Simulation summary

MoTiSi (Pnma); DFT-PBEsol; bulk modulus: 198 GPa
Cs4RbCuO2Se (P4/mmm); DFT-r2SCAN; lattice constant a: 5.899 Å; lattice constant c: 9.097 Å
Ga2NiV (P4/mmm), (110) face, 7.7 Å thick film; DFT-r2SCAN; work function: 4.54 eV
ScFeAl2 (P4/mmm), (110) surface, 8.3 Å film; DFT-HSE06; net magnetic moment: 0.76 μB per atom
Pd25Zn2Ta9 (C2), distant pair; PET-OMAD-S (machine-learned potential); interaction energy of the pair (negative for attraction): 0.288 eV
Sn2SiGe3 (I-4m2), neutral Ge-on-Sn antisite (Ge_{Sn}), relative to the pure elements, supercell of 30 atoms; DFT-HSE06 (remark: doubtful: it includes the strain energy of another functional's geometry); formation energy: -0.07 eV
RbH4VO2F4 (C2/c); MS-PBEl; largest spin moment on one atom: 1.882 μB
Pt3Te2Se (R32); DFT-HSE06 (remark: doubtful: it includes the strain energy of another functional's geometry); formation energy: -0.22 eV per atom